{"formula": "the aqueous equilibrium [Ru(H2O)6]³⁺ + H2P2O7²⁻ ⇌ [Ru(H2P2O7)(H2O)5]⁺ + H2O", "case": "ligand, in any protonation state: pyrophosphate", "xc": "PBE0-D3(BJ)/SMD//B3LYP-D4 with 12 explicit outer waters", "remark": "the same calculation in ωB97M-V/SMD missed its lab check; the method's mean absolute error on like measurements is 2.2 log units", "log10 of the binding constant at 25 °C": 5.5}